Computed values

## Hf6Sc2In [Immm]
GGA-PBEsol results
energy of formation: -0.05 eV/atom

## ZrTa₂TiB₄ [No. 25]
GGA-PBEsol results
energy of formation: -0.83 eV/atom

## lead metastannate [No. 62]
SevenNet-l3i5 (machine-learned potential) results
energy of formation: -1.39 eV/atom

## ScRhGa₅ [No. 123]
PET-OMat-S (machine-learned potential) results
energy of formation: -0.53 eV/atom

## MgZn2CdSTe3 [Pm]
GGA-PBEsol results
energy of formation: -0.57 eV/atom

## SnGe₆C [No. 8]
HSE results
energy of formation: 0.33 eV/atom

## CaMg₂Bi₂ [No. 164]
DFT-LDA results
energy of formation: -0.60 eV/atom

## BaYIn2 [P4/mmm]
vdW-DF-cx results
remark: doubtful: it includes the strain energy of another functional's geometry
energy of formation: -0.54 eV/atom

## monoclinic GeAs [C2/m]
MACE-MPA-0+D3(BJ) (machine-learned potential) results
energy of formation: -0.02 eV/atom

## La2Ni2Al [Immm]
r2SCAN+rVV10 results
remark: doubtful: it includes the strain energy of another functional's geometry
energy of formation: -0.41 eV/atom

## Ag₂CuSbS₄ [No. 121]
r2SCAN+SOC results
remark: doubtful: it includes the strain energy of another functional's geometry
energy of formation: -0.22 eV/atom

## SrPdNiZn [R3m]
HSE results
remark: doubtful: it includes the strain energy of another functional's geometry
energy of formation: -0.33 eV/atom